Crystal; System; Theory; Remark; Minimum segregation energy over all sites, relative to an interstitial site in bulk Ir (negative if bound) [eV]
B solute at the Σ3 (112)[1-10] STGB in fcc Ir; areal solute density 1/0.72 nm⁻²; RPBE; the same calculation in r2SCAN missed its lab check; -1.45